Task: estimate the rev-vdW-DF2 result for PtHfS4 (P1, #1) (at 6 GPa) (remark: doubtful: the gap is so narrow that the bands may be inverted).
Answer: effective mass of electrons 0.62 m_0

Q: What does LDA give for CuInO (Cmme, #67) (at 2.5 GPa) (remark: doubtful: the average over energy may be far from the value at the Fermi level itself, and can even change the other way)?
A: The D(E) averaged from about 0.4 eV below to about 0.4 eV above EF is 0.221 states/eV per atom.